r²SCAN run on AgIn5Hf2(BO3)8 (0001) in R-3, No. 148 (remark: may be polar) finished: γ_surf = 1.09 J/m²
r²SCAN run on Ir10Cu2Au16Be12Cd2Al3 in Cm finished: formation energy per atom = -0.42 eV per atom